Simulation summary

LC-ωPBE-D3(BJ)/SMD//B3LYP-D4 predicts that the aqueous cleavage of the Si-O bond of Si(CH3)-O at a corner of the cage Si4O6, whose other corners bear H (a cluster model of a low-k organosilicate) by acid hydrolysis with H3O⁺ (1 M etchant, +3 explicit H2O, direct reaction, no adduct formed) (remark: this method missed its lab check; probably too high, as the hydronium must stay beside the bond) has a Gibbs free energy of the reactant complex relative to the separated reactants at 25 °C of 34.3 kJ mol⁻¹, a G(TS) − G(separated reactants) at 25 °C for forming Si-O, breaking Si-O and transferring 2 H of 76.6 kJ mol⁻¹ and a G(product complex) − G(separated reactants) at 25 °C of -15.8 kJ mol⁻¹.

PBE0-D3(BJ)/SMD//B3LYP-D4 predicts that the aqueous cleavage of the Si-O bond of Si(OSiH3)(OH)2-OSiH3 (a cluster model of SiO2) by water (3 further explicit waters, in pure water, associative path) (remark: this method missed its lab check) has a Gibbs free energy of the reactant complex relative to the separated reactants at 25 °C of 7.1 kJ mol⁻¹, a Gibbs free energy of the first intermediate (adduct) relative to the separated reactants at 25 °C of 56.0 kJ mol⁻¹, a ΔG(separated reactants → adduct Int2) at 25 °C of 86.1 kJ mol⁻¹, a Gibbs free energy of the third intermediate (adduct) relative to the separated reactants at 25 °C of 79.5 kJ mol⁻¹ and a G(product complex) − G(separated reactants) at 25 °C of 20.4 kJ mol⁻¹.

r2SCAN-D4/SMD//B3LYP-D4 predicts that the aqueous Si-Si cleavage reaction between NH$_{3}$ and the SiH$_{2}$(SiH$_{3}$)-SiH$_{3}$ cluster model of silicon (1 M etchant, +3 explicit H2O, direct reaction, no adduct formed) (remark: this method missed its lab check) has a Gibbs free energy of the reactant complex relative to the separated reactants at 25 °C of 32.8 kJ mol⁻¹, a Gibbs energy at 25 °C of transition state 1 (Si–N formation with Si–Si scission) with respect to the infinitely separated reactants of 147.5 kJ mol⁻¹, a ΔG of the intermediate vs. separated reactants (bond broken, new group bound to the center, 25 °C) of 142.9 kJ mol⁻¹, a free energy at 25 °C of the second activated complex (2 hydrogen transfers) relative to the sum of the individual reactant free energies of 140.6 kJ mol⁻¹ and a G(product complex) − G(separated reactants) at 25 °C of -11.1 kJ mol⁻¹.

ωB97M-V/SMD//B3LYP-D4 predicts that water attack on SiH$_{2}$(OH)–OSiH$_{3}$ (molecular model of hydridosilsesquioxane) in the aqueous phase with cleavage of the Si–O bond (in neat water with 3 additional explicit waters, associative route) (remark: this method missed its lab check) has a Gibbs free energy of the reactant complex relative to the separated reactants at 25 °C of 18.1 kJ mol⁻¹, a Gibbs free energy of the intermediate (adduct) relative to the separated reactants at 25 °C of 86.4 kJ mol⁻¹ and a G(product complex) − G(separated reactants) at 25 °C of 25.0 kJ mol⁻¹.

ωB97M-V/SMD//B3LYP-D4 predicts that the aqueous cleavage of the Zn-O bond of Zn(OH)(H2O)2-OSn(OH)3 (a cluster model of an oxide of In, Ga, Zn or Sn, such as IGZO or ITO) by oxalic acid (plus 3 explicit H2O, etchant conc. 1 M, route beginning with attachment of the incoming group to the metal) (remark: this method missed its lab check; includes the metal's uptake of water; the metal may hold too few waters; forms with a further bridge, which can be much lower, were left out) has a Gibbs free energy of the reactant complex relative to the separated reactants at 25 °C of -119.9 kJ mol⁻¹, a Gibbs free energy change at 25 °C from the separated reactants to transition state 1 (Zn-O bond-forming step) of -109.9 kJ mol⁻¹, a ΔG of the first intermediate (bond unbroken, new non-aqua ligand on the metal) vs. separated reactants at 25 °C of -145.2 kJ mol⁻¹, a ΔG of the second intermediate vs. separated reactants (bond intact, new ligand other than H2O on the metal, 25 °C) of -131.5 kJ mol⁻¹, a Gibbs energy ΔG of the Zn–O bond-breaking transition state TS3 at 25 °C referenced to infinitely separated reactants of -117.8 kJ mol⁻¹ and a G(product complex) − G(separated reactants) at 25 °C of -122.6 kJ mol⁻¹.

r2SCAN-D4/SMD//B3LYP-D4 gives the aqueous cleavage of the Ga-O bond of Ga(OH)2(H2O)-OSn(OH)3 (a cluster model of an oxide of In, Ga, Zn or Sn, such as IGZO or ITO) by oxalic acid (plus 3 explicit H2O, etchant conc. 1 M, route beginning with attachment of the incoming group to the metal) (remark: this method missed its lab check; includes the metal's uptake of water; the metal may hold too few waters; forms with a further bridge, which can be much lower, were left out) a Gibbs free energy of the reactant complex relative to the separated reactants at 25 °C of -83.7 kJ mol⁻¹, a Gibbs free energy change at 25 °C from the separated reactants to transition state 1 (Ga-O bond-forming step) of -77.2 kJ mol⁻¹, a ΔG of the first intermediate (bond unbroken, new non-aqua ligand on the metal) vs. separated reactants at 25 °C of -93.5 kJ mol⁻¹, a free energy of the second transition state (formation of the Ga–O bond) relative to the isolated reactants at 25 °C of -77.5 kJ mol⁻¹, a ΔG of the second intermediate vs. separated reactants (bond intact, new ligand other than H2O on the metal, 25 °C) of -141.2 kJ mol⁻¹ and a Gibbs energy ΔG of the Ga–O bond-breaking transition state TS3 at 25 °C referenced to infinitely separated reactants of -76.8 kJ mol⁻¹.

r2SCAN-D4/SMD//B3LYP-D4 predicts that Ge-H bond breaking on germanium with H2O as the attacking species (GeH$_{2}$(GeH$_{3}$)-H cluster, aq.) (microsolvated by 3 additional waters, in pure water, direct adduct-free channel) (remark: this method missed its lab check) has a Gibbs free energy of the reactant complex relative to the separated reactants at 25 °C of 21.3 kJ mol⁻¹, a ΔG‡ vs. separated reactants (Ge–O formation, Ge–H cleavage, 4 H transfers, 25 °C) of 167.7 kJ mol⁻¹ and a G(product complex) − G(separated reactants) at 25 °C of 16.8 kJ mol⁻¹.

ωB97M-V/SMD//B3LYP-D4 gives the aqueous cleavage of the Si-F bond of Si(OSiH3)3-F (a cluster model of fluorinated SiO2) by water (helped by NH4⁺) (3 extra explicit H2O, [etchant] = 1 M, associative pathway) (remark: this method missed its lab check) a Gibbs free energy of the reactant complex relative to the separated reactants at 25 °C of 36.8 kJ mol⁻¹, a Gibbs free energy change at 25 °C from the separated reactants to transition state 1 (Si-O bond-forming step) of 54.1 kJ mol⁻¹, a Gibbs free energy of the first intermediate (adduct) relative to the separated reactants at 25 °C of 44.2 kJ mol⁻¹, a ΔG(separated reactants → adduct Int2) at 25 °C of 67.5 kJ mol⁻¹, a Gibbs energy ΔG of the Si–F bond-breaking transition state TS3 at 25 °C referenced to infinitely separated reactants of 80.8 kJ mol⁻¹ and a G(product complex) − G(separated reactants) at 25 °C of 43.2 kJ mol⁻¹.

ωB97M-V/C-PCM//B3LYP-D4 predicts that the aqueous cleavage of the V-O bond of VO(OH)2-OVO(OH)2 (a cluster model of V2O5) by HF with H3O⁺ (3 further explicit waters, etchant at 1 mol/L, its parts already together, a path on which the metal first binds the new group) (remark: this method missed its lab check; includes the metal's uptake of water; the metal may hold too few waters; forms with a further bridge, which can be much lower, were left out) has a Gibbs free energy of the reactant complex relative to the separated reactants at 25 °C of 50.0 kJ mol⁻¹, a free energy of TS1 (V–F formation with H transfer) relative to the isolated reactants at 25 °C of 47.9 kJ mol⁻¹, a ΔG of the first intermediate (bond unbroken, new non-aqua ligand on the metal) vs. separated reactants at 25 °C of 20.7 kJ mol⁻¹, a Gibbs free energy of the second transition state (H transfer) relative to the separated reactants at 25 °C of 43.8 kJ mol⁻¹, a ΔG of the second intermediate vs. separated reactants (bond intact, new ligand other than H2O on the metal, 25 °C) of 40.7 kJ mol⁻¹ and a Gibbs energy ΔG of the V–O bond-breaking transition state TS3 at 25 °C referenced to infinitely separated reactants of 56.9 kJ mol⁻¹.

ωB97M-V/C-PCM//B3LYP-D4 predicts that the aqueous cleavage of the Ga-O bond of Ga(OH)2(H2O)-OZn(OH)(H2O)2 (a cluster model of an oxide of In, Ga, Zn or Sn, such as IGZO or ITO) by acid hydrolysis with H3O⁺ (hydrolysis reaction, 3 additional explicit waters, etchant concentration 1 mol/L) (remark: this method missed its lab check; includes the metal's uptake of water; the metal may hold too few waters; forms with a further bridge, which can be much lower, were left out) has a Gibbs free energy of the reactant complex relative to the separated reactants at 25 °C of -62.9 kJ mol⁻¹, a G(TS) − ΣG(isolated reactants) for Ga–O bond cleavage at 25 °C of 13.2 kJ mol⁻¹ and a G(product complex) − G(separated reactants) at 25 °C of -32.5 kJ mol⁻¹.

ωB97M-V/SMD//B3LYP-D4 gives the aqueous cleavage of the Si-Ge bond of SiH2(GeH3)-GeH3 (a cluster model of SiGe) by HF2⁻ with NH4⁺ (3 further explicit waters, etchant at 1 mol/L, its parts already together, associative path) (remark: this method missed its lab check) a Gibbs free energy of the reactant complex relative to the separated reactants at 25 °C of 27.7 kJ mol⁻¹, a Gibbs activation energy ΔG‡ of TS1 measured from the separate reactants (2 H transfers with formation of the Si-F bond, 25 °C) of 78.1 kJ mol⁻¹, a Gibbs free energy of the first intermediate (adduct) relative to the separated reactants at 25 °C of 62.0 kJ mol⁻¹, a Gibbs energy of the 2nd intermediate with respect to the infinitely separated reactants at 25 °C (bond ruptured, new group attached to the centre) of 83.5 kJ mol⁻¹, a Gibbs free energy of intermediate 3 (bond cleaved, new group on the central atom) relative to the separated reactants at 25 °C of 76.7 kJ mol⁻¹ and a G(product complex) − G(separated reactants) at 25 °C of -51.7 kJ mol⁻¹.

r2SCAN-D4/SMD//B3LYP-D4 gives OH⁻-mediated Si–N bond breaking in the Si(OH)3-NHSi(OH)3 cluster model of silicon nitride in water (3 extra explicit H2O, [etchant] = 1 M, associative pathway) (remark: this method missed its lab check) a Gibbs free energy of the reactant complex relative to the separated reactants at 25 °C of -24.0 kJ mol⁻¹, a free energy of TS1 (Si–O formation with H transfer) relative to the isolated reactants at 25 °C of 24.2 kJ mol⁻¹, a Gibbs free energy of the first intermediate (adduct) relative to the separated reactants at 25 °C of -0.1 kJ mol⁻¹, a Gibbs free energy of the second transition state (H transfer) relative to the separated reactants at 25 °C of 18.0 kJ mol⁻¹, a ΔG(separated reactants → adduct Int2) at 25 °C of -17.8 kJ mol⁻¹ and a Gibbs energy ΔG of the Si–N bond-breaking transition state TS3 at 25 °C referenced to infinitely separated reactants of -16.5 kJ mol⁻¹.